Simulation summary

1. aqueous wet-etch step in which two HF together break the Si-N bond of the SiCN model Si(CH3)(NH2)2-NHSiH3, 3 extra explicit H2O, [preassociated etchant] = 1 M, associative mechanism: LC-ωPBE-D3(BJ)/SMD//B3LYP-D4 (remark: this method missed its lab check) Gibbs free energy of the fourth intermediate (adduct) relative to the separated reactants at 25 °C -55.7 kJ/mol, free energy of the fifth transition state (hydrogen transfer) with respect to the isolated reactants at 25 °C -44.2 kJ/mol, relative Gibbs energy of intermediate 5 (adduct, 25 °C, separated reactants = 0) -43.4 kJ/mol, Gibbs free energy of TS6 (Si-N bond cleavage) relative to the separated reactants at 25 °C -36.4 kJ/mol, Gibbs energy ΔG of the post-reactive complex relative to the reactants at infinite separation (25 °C) -103.9 kJ/mol